{"formula": "SrRuCdH6", "sg": "Cm", "xc": "r²SCAN", "lowest ω_opt(Γ) (< 0 if imaginary) [cm⁻¹]": 95.56, "average high-frequency dielectric constant": 4.882, "polarization-averaged long-wavelength refractive index": 2.209}
{"formula": "ScZrW4", "sg": "No. 216", "case": "-2.25% biaxial strain in the (111) plane", "xc": "PET-OMAD-S (machine-learned potential)", "lowest ω_opt(Γ) (< 0 if imaginary) [cm⁻¹]": 137.5}
{"formula": "strontium aluminum tantalate", "sg": "No. 87", "xc": "PET-MAD-S 1.6 (machine-learned potential)", "lowest ω_opt(Γ) (< 0 if imaginary) [cm⁻¹]": 58.91}
{"formula": "Rh2Ni3", "sg": "No. 71", "case": "-1.5% biaxial strain in the (100) plane, other dimensions held", "xc": "SevenNet-l3i5 (machine-learned potential)", "lowest ω_opt(Γ) (< 0 if imaginary) [cm⁻¹]": 94.22}
{"formula": "CuZnAs", "sg": "No. 186", "case": "+2.4% biaxial strain in the (11-20) plane, other dimensions held", "xc": "HSE06", "lowest ω_opt(Γ) (< 0 if imaginary) [cm⁻¹]": 41.24}
{"formula": "post-perovskite magnesium metagermanate", "case": "-0.5% biaxial strain in the (100) plane", "xc": "PBEsol", "lowest ω_opt(Γ) (< 0 if imaginary) [cm⁻¹]": 121.6, "average high-frequency dielectric constant": 4.008, "polarization-averaged long-wavelength refractive index": 2.002, "experimental value": "unstrained MgGeO3 (phase not stated): refractive index = 1.755 (at 589 nm, middle principal value)"}
{"formula": "CsRbPdF4", "sg": "No. 47", "xc": "N12", "lowest ω_opt(Γ) (< 0 if imaginary) [cm⁻¹]": 33.86}
{"formula": "ordered InP0.5As0.5", "sg": "No. 156", "case": "-1.2% biaxial strain in the (0001) plane", "xc": "PBEsol", "lowest ω_opt(Γ) (< 0 if imaginary) [cm⁻¹]": 34.97}
{"formula": "Ti2W", "sg": "No. 139", "xc": "SevenNet-0 (machine-learned potential)", "lowest ω_opt(Γ) (< 0 if imaginary) [cm⁻¹]": 106.4}
{"formula": "Hf2Ni2Sn", "sg": "No. 65", "xc": "PBEsol", "lowest ω_opt(Γ) (< 0 if imaginary) [cm⁻¹]": 85.35}
{"formula": "Ga3Al4As7", "sg": "No. 160", "xc": "PBEsol", "lowest ω_opt(Γ) (< 0 if imaginary) [cm⁻¹]": 35.17}
{"formula": "Ag5Al", "sg": "No. 123", "case": "-1.5% uniaxial strain along [100]", "xc": "HSE06", "lowest ω_opt(Γ) (< 0 if imaginary) [cm⁻¹]": 56.58}
{"formula": "MgZrNi4", "sg": "No. 216", "xc": "PBEsol", "lowest ω_opt(Γ) (< 0 if imaginary) [cm⁻¹]": 116.8}
{"formula": "wurtzite cadmium oxide", "case": "+2% uniaxial strain along [1-100]", "xc": "r²SCAN", "lowest ω_opt(Γ) (< 0 if imaginary) [cm⁻¹]": 61.03}
{"formula": "ordered Ge0.75Sn0.25C", "sg": "No. 6", "xc": "PBEsol", "lowest ω_opt(Γ) (< 0 if imaginary) [cm⁻¹]": 64.39}
{"formula": "ordered Hg0.5Cd0.5Se", "sg": "No. 160", "xc": "PET-OMat-S (machine-learned potential)", "lowest ω_opt(Γ) (< 0 if imaginary) [cm⁻¹]": 20.50}
{"formula": "MgPtCuSn", "sg": "No. 216", "xc": "r²SCAN", "lowest ω_opt(Γ) (< 0 if imaginary) [cm⁻¹]": 73.60}
{"formula": "Ti4LiCu", "sg": "Cmmm", "xc": "r²SCAN", "lowest ω_opt(Γ) (< 0 if imaginary) [cm⁻¹]": 125.1}
{"formula": "K2NaBi", "sg": "No. 194", "case": "-2% biaxial strain in the (0001) plane", "xc": "MACE-MPA-0 (machine-learned potential)", "lowest ω_opt(Γ) (< 0 if imaginary) [cm⁻¹]": 31.42}
{"formula": "manganese hexafluorozirconate", "sg": "No. 148", "case": "on the lattice of MnVF6", "xc": "PBEsol", "lowest ω_opt(Γ) (< 0 if imaginary) [cm⁻¹]": 93.19}
{"formula": "NbWSbP", "sg": "No. 44", "xc": "PET-OMat-S (machine-learned potential)", "lowest ω_opt(Γ) (< 0 if imaginary) [cm⁻¹]": 119.1}
{"formula": "ordered TaTiGe0.5Si0.5", "sg": "No. 99", "xc": "r²SCAN", "lowest ω_opt(Γ) (< 0 if imaginary) [cm⁻¹]": 76.96}
{"formula": "Cs2ZnCl2Br2", "sg": "No. 139", "xc": "PBEsol", "lowest ω_opt(Γ) (< 0 if imaginary) [cm⁻¹]": -57.87, "average high-frequency dielectric constant": 3.323, "polarization-averaged long-wavelength refractive index": 1.823, "optical anisotropy Δn (n_e − n_o)": -0.030}
{"formula": "HfMo3N4", "sg": "No. 139", "xc": "MACE-MPA-0 (machine-learned potential)", "lowest ω_opt(Γ) (< 0 if imaginary) [cm⁻¹]": -158.4}
{"formula": "CoPt3Si8", "sg": "No. 65", "xc": "PET-OMat-S (machine-learned potential)", "lowest ω_opt(Γ) (< 0 if imaginary) [cm⁻¹]": 52.58}
{"formula": "stannite Cu2HgGeS4", "case": "+1.12% shear strain between [001] and [110]", "xc": "MACE-MPA-0+D3(BJ) (machine-learned potential)", "lowest ω_opt(Γ) (< 0 if imaginary) [cm⁻¹]": 35.55}
{"formula": "KMgRhCl6", "sg": "No. 149", "case": "on the lattice of RbMgRhCl6", "xc": "PBEsol", "lowest ω_opt(Γ) (< 0 if imaginary) [cm⁻¹]": 62.25, "average high-frequency dielectric constant": 3.120, "polarization-averaged long-wavelength refractive index": 1.766, "optical anisotropy Δn (n_e − n_o)": -0.231}
{"formula": "AgAlSSe", "sg": "No. 24", "xc": "PET-MAD-S 1.6 (machine-learned potential)", "lowest ω_opt(Γ) (< 0 if imaginary) [cm⁻¹]": 13.33}
{"formula": "InGa6P7", "sg": "No. 44", "case": "+0.8% biaxial strain in the (001) plane", "xc": "PBEsol", "lowest ω_opt(Γ) (< 0 if imaginary) [cm⁻¹]": 58.11, "average high-frequency dielectric constant": 10.89, "polarization-averaged long-wavelength refractive index": 3.300}
{"formula": "LuNbAl4", "sg": "F-43m", "xc": "r²SCAN", "lowest ω_opt(Γ) (< 0 if imaginary) [cm⁻¹]": 135.7}
{"formula": "CaLa2ZrO6", "sg": "No. 146", "xc": "r²SCAN", "lowest ω_opt(Γ) (< 0 if imaginary) [cm⁻¹]": 113.4, "average high-frequency dielectric constant": 4.197, "polarization-averaged long-wavelength refractive index": 2.049, "optical anisotropy Δn (n_e − n_o)": -0.063}
{"formula": "zircon lutetium orthovanadate", "case": "+1.6% biaxial strain in the (001) plane", "xc": "PBEsol", "lowest ω_opt(Γ) (< 0 if imaginary) [cm⁻¹]": 102.3}